Computed values

## AgInO in Cmme, #67
MACE-MPA-0 (machine-learned potential) results
highest Γ-point phonon frequency of the simulation cell: 447.0 cm-1